At the transition-state theory on HSE06-D3(BJ)//r²SCAN+rVV10 level, the reaction [C2H3O2]* + Ru(EtCp)(NC4H4) → EtCp* + [C2H3O2]Ru(NC4H4) (Ru(EtCp)(NC4H4) = (ethylcyclopentadienyl)(pyrrolyl)ruthenium) at a full inhibitor layer of acetic acid (bound by AcOH + NH2* → C2H3O2* + NH3; 4.3 per nm²), less one molecule per cell, on amorphous Si3N4 with 4.3 NH2 and 4.3 NH per nm² (1.16 nm² cell, gas at 10 Pa) (remark: not checked against measurements; from a constrained structure, not a true saddle; its edge-sharing tetrahedra may be unusually reactive; one patch of a glass that a learned potential made; the final products' energy is unknown; the slab has a lower form; with estimated vibrations) shows a log10 of the net rate per site in s⁻¹, ignoring competing reactions (150 °C) of -53.5, a log10 of the net rate per site in s⁻¹, ignoring competing reactions (250 °C) of -43.6 and a log10 of the net rate per site in s⁻¹, ignoring competing reactions (350 °C) of -36.9.

According to transition-state theory on ωB97M-V//r²SCAN+rVV10, the reaction Ru(C6H6)(chd·H)* + H2 → RuH(C6H6)(chd·H)* + H* (with that H on an atom that held the fragment, and then RuC12H16 leaves to the gas) on amorphous SiO2 with 4.1 OH per nm², carrying the product of O-H* + Ru(C6H6)(chd) → O-Ru(C6H6)(chd·H)* (1.45 nm² periodic slab, gas held at 10 Pa) (remark: not checked against measurements; a lower path may exist; an upper limit; one patch of a glass that a learned potential made; the precursor's own reaction is doubtful; the reference surface relaxed to a lower form; the slab has a lower form; with estimated vibrations) has a log10 of the net rate per site in s⁻¹, ignoring competing reactions (150 °C) of -6.2, a log10 of the net rate per site in s⁻¹, ignoring competing reactions (250 °C) of -3.6, a log10 of the net rate per site in s⁻¹, ignoring competing reactions (350 °C) of -2.2 and a log10 of the net rate per site in s⁻¹, ignoring competing reactions (450 °C) of -1.3.

According to transition-state theory on r²SCAN+rVV10, the reaction HfCl4 → HfCl3* + Cl* at a full inhibitor layer of hexanethiol (bound by HexSH → C6H13S* + ½ H2; 6.1 per nm²), less one molecule per cell, on clean W(110) surface (1.48 nm² periodic slab, gas held at 10 Pa) (remark: not checked against measurements; from a constrained structure, not a true saddle; the inhibitors move aside, over an unknown barrier; the reference layer relaxed to a lower form; the top may be a constrained point on the way into the layer; with estimated vibrations) has a log10 of the net rate per site in s⁻¹, ignoring competing reactions (150 °C) of -15.4, a log10 of the net rate per site in s⁻¹, ignoring competing reactions (250 °C) of -12.6 and a log10 of the net rate per site in s⁻¹, ignoring competing reactions (350 °C) of -10.6.

At the transition-state theory on rev-vdW-DF2//r²SCAN+rVV10 level, the reaction CoCp2 → Co(C5H5)* + C5H5* (CoCp2 = bis(cyclopentadienyl)cobalt) at a full inhibitor layer of butanethiol (bound by BuSH → C4H9S* + ½ H2; 6.1 per nm²), less one molecule per cell, on clean Cu(111) surface (1.48 nm² periodic slab, gas held at 10 Pa) (remark: not checked against measurements; a surface atom is drawn up, over an unknown barrier; from a constrained structure, not a true saddle; the final products' energy is unknown; with estimated vibrations) shows a log10 of the net rate per site in s⁻¹, ignoring competing reactions (150 °C) of -42.7, a log10 of the net rate per site in s⁻¹, ignoring competing reactions (250 °C) of -34.5 and a log10 of the net rate per site in s⁻¹, ignoring competing reactions (350 °C) of -28.9.